| Formula | Space group | System | Method | Remark | Result | experiment |
|---|---|---|---|---|---|---|
| Zr₂Hf₄CN₅ | #12 | (010) surface plane, 14.5-Å-thick slab | DFT-PBEsol | - | E_vac − E_F 3.1 eV | - |
| SnAg₂Te₃ | #43 | Cl_{Te} defect (site 1 of 3), 1 of 12 replaced | r2SCAN+D3(BJ) | - | calculated maximum bandgap in the neighbourhood of the Fermi energy 0.600 eV; calculated energy of the lowest unoccupied state relative to the highest occupied state 0.000 eV | undoped SnAg2Te3 (phase not stated): band gap 0.08 eV (electrical) |
| ScPdSi | P-6m2 | (11-20) surface, 6.3 Å film | r2SCAN+SOC | doubtful: the cells may differ in a second way, such as a distortion that only some of them made, so their differences needn't come from the stated change | near-Fermi-level density of states (DOS, window half-width ≈ 0.2 eV) 0.519 states/eV per atom | - |
| PbY₇N₈ | #123 | large pair separation | SCAN | - | calculated energy of the lowest unoccupied state relative to the highest occupied state 0.000 eV | - |